With r2SCAN meta-GGA, we obtain for the (111) face of cubic Fe3Pt (Fm-3m) (terminated by a half layer of Fe over Fe and Pt) a local moment on the iron atoms nearest the surface of 3.02 μ_B and a local moment on the platinum atoms nearest the surface of 0.53 μ_B.

With r2SCAN meta-GGA, we obtain for the (10-10) face of trigonal MnNi3Al2 (P-3m1) (terminated by NiAl over MnNi) a local moment on the nickel atoms nearest the surface of 0.33 μ_B and a local moment on the manganese atoms nearest the surface of 3.64 μ_B.

Calculations on the (011) face of triclinic C24H32CuN4O6 (P-1) (terminated by H (out of 3 H) over 2 H (out of 3 H) and 2 H) with r²SCAN+rVV10 yield a local moment on the copper atoms nearest the surface of 0.66 μ_B.

Calculations on the (001) face of tetragonal Co5Al4Si (P4/mmm) (terminated by a half layer of Si over Co) with r2SCAN meta-GGA yield a local moment on the cobalt atoms nearest the surface of 0.09 μ_B.

With r2SCAN meta-GGA, we obtain for the (111) face of orthorhombic Ce3Tl5 (Cmcm) (terminated by Ce over Ce and 3 Tl) a local moment on the cerium atoms nearest the surface of 1.23 μ_B.

With r²SCAN+U, we obtain for the (100) face of tetragonal MnSnGeO6 (P42nm) (terminated by 2 O over O) a local moment on the manganese atoms nearest the surface of 2.55 μ_B.

Calculations on the (211) surface of GdNi4P2 (P42/mnm) (ending in Ni over NiP) with r2SCAN meta-GGA yield a local moment on the gadolinium atoms nearest the surface of 7.03 μ_B.

Calculations on the (001) surface of Y2Fe2Si2C (C2/m) (ending in YSi over Fe) with r2SCAN meta-GGA yield a local moment on the iron atoms nearest the surface of 1.50 μ_B.

With r²SCAN+rVV10, we obtain for the (100) face of monoclinic C6H4Cl2CuN2S (P21/m) (terminated by 2 Cl over C4N2H2S) a local moment on the copper atoms nearest the surface of 0.60 μ_B.

With r²SCAN+rVV10, we obtain for the (100) face of monoclinic K2RuCl6 (C2/m) (terminated by Cl over K) a local moment on the ruthenium atoms nearest the surface of 1.33 μ_B.

Calculations on the (001) face of tetragonal ScFeC2 (P4/nmm) (terminated by ScC over C) with r2SCAN meta-GGA yield a local moment on the iron atoms nearest the surface of 1.98 μ_B.

With r²SCAN+rVV10, we obtain for the (111) face of monoclinic CrPSe3S (C2/m) (terminated by Se over CrS) a local moment on the chromium atoms nearest the surface of 2.78 μ_B.

Calculations on the (211) face of CuAl2-type Zr2Fe (terminated by Fe over Zr) with r2SCAN meta-GGA yield a local moment on the iron atoms nearest the surface of 2.75 μ_B.

With r2SCAN meta-GGA, we obtain for the (101) face of tetragonal Ni4FeS4 (I-42m) (terminated by a half layer of Ni over S, Ni, S and NiFe) a local moment on the nickel atoms nearest the surface of 0.45 μ_B and a local moment on the iron atoms nearest the surface of 2.57 μ_B.

With r²SCAN+U, we obtain for the (010) face of monoclinic Ba2Ni2ClF7 (P21/m) (terminated by a half layer of F over Ba2Ni2ClF) a local moment on the nickel atoms nearest the surface of 1.71 μ_B.

Calculations on the (100) face of holmium orthoferrite (HoFeO3) (terminated by 2 O over Ho) with r²SCAN+U (remark: 4f moments left out) yield a local moment on the iron atoms nearest the surface of 3.77 μ_B.